First-principles data

| formula | symmetry | system | theory | result |
|---|---|---|---|---|
| La₆IrO₁₂ | R3̄ | +2% biaxial strain parallel to (0001) | mBEEF | net magnetic moment μ 0.16 Bohr magnetons per atom |
| CaIn₂Bi | P4/mmm | - | WC | bulk modulus B 39 GPa |
| KAg₃HfTe₄ | P4̄3m | - | LDA | computed E_g^dir 1.917 eV |
| tristrontium tungstate (Sr₃WO₆) | C2/m | +1% biaxial strain parallel to (010) | HSE06 | effective mass of electrons 0.92 m0 |
| RuNi2AgCu4 | R-3m | - | PBEsol | volume 12.1 Å³/atom |
| Pt₅NiZn₄ | P4/mmm | - | MACE-MPA-0 (machine-learned potential) | E_form -0.43 eV per atom |
| ScCuV2O7 | C2 | - | r2SCAN | E_form -2.60 eV per atom |
| Ni₅Au₃ | Cmmm | - | SevenNet-0 (machine-learned potential) | Voigt–Reuss–Hill shear modulus 35.62 GPa; polycrystalline Young's modulus (Hill) 100.1 GPa; Hill-averaged Poisson ratio 0.405; longitudinal sound speed in the polycrystalline material 4.054 km/s; v_t (polycrystal) 1.624 km/s; θ_D from the mean sound velocity 229.5 K |
| La4AsPTe2 | Pmm2 | - | r²SCAN+SOC | DOS within ~0.2 eV of E_F 0.362 states/eV per atom |
| PbSiP₂ | I4̄2d | lattice fixed to that of CdSiP₂ | r2SCAN | DOS within ~0.2 eV of E_F 0.229 states/eV per atom |
| PdRuSi₂ | P4mm | - | r2SCAN | mass per unit volume 8.028 g/cm³; average nearest-neighbor distance 2.446 Å; unit-cell edge length a 3.212 Å; cell parameter along the c axis 5.285 Å; avg. NN distance at the Ru site (10 neighbors) 2.697 Å |
| barium dititanate (BaTi₂O₅) | Pnma | +1.5% biaxial strain parallel to (100) | B3PW91 | computed E_g^dir 4.913 eV |
| AuPTe | Cm | under uniaxial strain of +1.2% in the [010] direction | PBEsol | volume 21.8 Å³/atom |
| Sr₂PtLi | R3m | - | rMS-RPBEl | computed bandgap 0.00 eV |
| NbV₄Rh | F4̄3m | - | PET-OMat-S (machine-learned potential) | min. optical phonon freq. at Γ (imag. as negative) 127.3 cm-1 |
| Hg₂Zn₄SeTe₅ | P3m1 | - | vdW-DF-C09 | E_form -0.24 eV per atom |